Ni in Fm-3m, Ni migration by the vacancy mechanism, path: a nearest-neighbour hop / RPBE / migration barrier 1.06 eV
Cu in Fm-3m, #225, iron diffusing by the vacancy mechanism, substitutional on the Cu site, paired with V_Cu / optB86b-vdW on r²SCAN geometries (remark: not checked against measurements) / migration barrier (in all three dimensions) 0.80 eV / top of the highest hop in which the guest moves (above the lowest guest-vacancy pair) 0.80 eV / solute-vacancy binding energy (positive if they attract) 0.02 eV